DFT results

1. ZnInGaO₄ (No. 160), substitutional Pt impurity at the Zn site (PtZn): HSE06 hybrid DFT (remark: spin-orbit coupling matters here, and is left out; less sure for a partly filled d or f shell; a charge may not be stable; the host's gap may be too narrow) triple donor level (3+/2+) below Ec 2.74 eV
2. N on O's site in amorphous Ga2O3, at an O site originally bonded to Ga at 1.82 Å, Ga at 1.87 Å, Ga at 2.16 Å: r2SCAN meta-GGA (remark: a learned potential made the glass; not checked against measurements, and a related check on crystals missed; a single hole may be bound too weakly; one site in one model) donor level (+/0) below Ec 1.47 eV, acceptor level (0/-) below Ec 1.46 eV, donor level (+/0) above Ev 0.81 eV, acceptor level (0/-) above Ev 0.82 eV
3. N on O's site in amorphous In-Ga-Zn oxide (In:Ga:Zn = 2:1:1), at an O site originally bonded to In at 2.02 Å, In at 2.06 Å, In at 2.12 Å: DD-PBE0 (remark: a learned potential made the glass; not checked against measurements, and a related check on crystals missed; a single hole may be bound too weakly; one site in one model) donor level (+/0) below Ec 0.69 eV, acceptor level (0/-) below Ec 0.98 eV, donor level (+/0) above Ev 2.28 eV, acceptor level (0/-) above Ev 1.99 eV
4. oxygen interstitial defect in amorphous In-Ga-Zn oxide of metal composition In:Ga:Zn = 2:1:3, at a site where it rests at charge 0 as a peroxide ion, with O bonded to Zn at 1.90 Å, Zn at 2.05 Å, and O bonded to Zn at 2.08 Å, Zn at 2.12 Å, In at 2.14 Å: HSE06 hybrid DFT (remark: a learned potential made the glass; not checked against measurements, and a related check on crystals missed; a single hole may be bound too weakly; one site in one model) acceptor level (0/-) below Ec 0.81 eV, double acceptor level (-/2-) below Ec 1.15 eV, acceptor level (0/-) above Ev 1.46 eV, double acceptor level (-/2-) above Ev 1.12 eV
5. oxygen interstitial defect in amorphous In-Ga-Zn oxide of metal composition In:Ga:Zn = 5:1:6, at a site where it rests at charge 0 as a peroxide ion, with O bonded to In at 2.20 Å, In at 2.28 Å, In at 2.55 Å, and O bonded to In at 2.23 Å, In at 2.28 Å, Zn at 2.40 Å: HSE06 hybrid DFT (remark: a learned potential made the glass; not checked against measurements, and a related check on crystals missed; the RPA puts such levels lower in energy; one site in one model; includes a lasting rearrangement of the glass) transition level (0/2-) below Ec 0.70 eV